zinc-blende GaAs [F-43m]; GGA-PBEsol; highest phonon at Γ with LO-TO splitting 280 cm⁻¹; LO phonon at Γ 280 cm⁻¹; vs experimental value: zone-centre LO phonon = 36 meV, or 290 cm⁻¹ (listed as maximum phonon energy)